First-principles data

HgO (P3221), +1.6% uniaxial strain along [0001]; HSE06+D3 (remark: doubtful: two programs disagree under rVV10); average nearest-neighbour interatomic distance 2.030 Å; minimum first-shell coordination distance d_min of O 2.030 Å; longest center-to-vertex distance in the O coordination polyhedron 2.030 Å
Cd2Zn4SeS5 (P1), +3% uniaxial strain along [001], other dimensions held; DFT (r2SCAN); average nearest-neighbour interatomic distance 2.396 Å; minimum first-shell coordination distance d_min of S 2.339 Å; longest center-to-vertex distance in the S coordination polyhedron 2.579 Å
KNbO3 (Amm2), +2.25% shear strain between [001] and [100]; DFT (r2SCAN); average nearest-neighbour interatomic distance 2.060 Å; minimum first-shell coordination distance d_min of Nb 1.874 Å; longest center-to-vertex distance in the Nb coordination polyhedron 2.186 Å
RbF2 (I4/mmm), +3% uniaxial strain along [100], other dimensions held; DFT (r2SCAN); average nearest-neighbour interatomic distance 2.217 Å; minimum first-shell coordination distance d_min of Rb 2.717 Å; longest center-to-vertex distance in the Rb coordination polyhedron 2.963 Å
Au7Sn (Fm-3m), on the lattice of Pt7Sn; DFT (r2SCAN); average nearest-neighbour interatomic distance 2.816 Å; average of the 12 shortest interatomic distances from the Au site 2.816 Å
Ag2CdSiSe4 (I-42m), +1% uniaxial strain along [001], other dimensions held; hybrid DFT (HSE06); average nearest-neighbour interatomic distance 2.439 Å; minimum first-shell coordination distance d_min of Se 2.295 Å; longest center-to-vertex distance in the Se coordination polyhedron 2.696 Å
In1 O6 Sr2 Ta1 (Fm-3m, #225), on the lattice of Sr2FeTaO6; hybrid DFT (HSE06); average nearest-neighbour interatomic distance 2.116 Å; average of the 6 shortest interatomic distances from the In site 2.045 Å
Ag1 Pd2 Zr1 (P4/mmm, #123), on the lattice of MgZrPd2; DFT (PBEsol); average nearest-neighbour interatomic distance 2.805 Å; average of the 8 shortest interatomic distances from the Ag site 2.807 Å
Ca1 Cu2 Se4 Si1 (I-42m, #121), on the lattice of CaCu2SiS4; DFT (r2SCAN); average nearest-neighbour interatomic distance 2.289 Å; average of the 3 shortest interatomic distances from the Se site 2.276 Å
O6 V2 Zn1 (C2, #5), +3.6% shear strain between [010] and [001]; DFT (PBEsol); average nearest-neighbour interatomic distance 1.733 Å; minimum first-shell coordination distance d_min of Zn 1.907 Å
Rh1 Ta1 (Pmma, #51), on the lattice of MoRh; DFT (PBEsol); average nearest-neighbour interatomic distance 2.643 Å; average of the 12 shortest interatomic distances from the Ta site 2.730 Å
Au1 Ga1 Te2 (I-42d, #122), on the lattice of AuInTe2; DFT (r2SCAN); average nearest-neighbour interatomic distance 2.772 Å; average of the 4 shortest interatomic distances from the Ga site 2.757 Å
Ca1 Ge1 Ir2 Si1 (I4mm, #107), +2% biaxial strain in the (100) plane, other dimensions held; DFT (r2SCAN); average nearest-neighbour interatomic distance 2.565 Å; minimum first-shell coordination distance d_min of Si 2.370 Å; longest center-to-vertex distance in the Si coordination polyhedron 2.657 Å
Hf2 O8 Pb1 Si1 (Cmm2, #35), on the lattice of Hf2SnSiO8; DFT (r2SCAN); average nearest-neighbour interatomic distance 1.899 Å; average of the 6 shortest interatomic distances from the Pb site 2.132 Å
Ba1 O4 Pb3 (I4mm, #107), +1.5% uniaxial strain along [100], other dimensions held; DFT (r2SCAN); average nearest-neighbour interatomic distance 2.346 Å; minimum first-shell coordination distance d_min of Ba 2.559 Å; longest center-to-vertex distance in the Ba coordination polyhedron 2.559 Å
CaMg2Se3 (Immm), on the lattice of CaMg2S3; DFT (r2SCAN); average nearest-neighbour interatomic distance 2.624 Å; average of the 6 shortest interatomic distances from the Se site 2.692 Å
TiAuIn (F-43m), +3% biaxial strain in the (001) plane, other dimensions held; DFT (r2SCAN); average nearest-neighbour interatomic distance 2.780 Å; minimum first-shell coordination distance d_min of Ti 2.780 Å; longest center-to-vertex distance in the Ti coordination polyhedron 2.780 Å
Co1 Ir3 W2 (R-3m, #166), on the lattice of Nb2CoIr3; DFT (PBEsol); average nearest-neighbour interatomic distance 2.578 Å; average of the 16 shortest interatomic distances from the W site 2.973 Å
La4 O9 Sc2 (P-3m1, #164), on the lattice of La4Y2O9; hybrid DFT (HSE06); average nearest-neighbour interatomic distance 2.300 Å; average of the 4 shortest interatomic distances from the Sc site 2.191 Å
As1 La1 S1 Sr1 (R3m, #160), +1.8% shear strain between [11-20] and [0001]; DFT (r2SCAN); average nearest-neighbour interatomic distance 3.020 Å; minimum first-shell coordination distance d_min of La 2.985 Å; longest center-to-vertex distance in the La coordination polyhedron 3.084 Å
trigonal Se (P3_121, #152), -2.25% biaxial strain in the (10-10) plane, other dimensions held; HSE06+D3; average nearest-neighbour interatomic distance 2.344 Å; minimum first-shell coordination distance d_min of Se 2.343 Å; longest center-to-vertex distance in the Se coordination polyhedron 2.344 Å
CsLiZnF6 (P312), +4.5% shear strain between [11-20] and [1-100]; DFT (r2SCAN); average nearest-neighbour interatomic distance 2.005 Å; longest center-to-vertex distance in the Zn coordination polyhedron 1.906 Å
Al1 Bi1 Ga1 P1 (P-4m2, #115), on the lattice of GaAlPSb; DFT (r2SCAN); average nearest-neighbour interatomic distance 2.462 Å; average of the 4 shortest interatomic distances from the Bi site 2.637 Å
Al5P3BiSb (R3m), +5.4% shear strain between [1-100] and [0001]; DFT (r2SCAN); average nearest-neighbour interatomic distance 2.452 Å; minimum first-shell coordination distance d_min of Bi 2.619 Å; longest center-to-vertex distance in the Bi coordination polyhedron 2.728 Å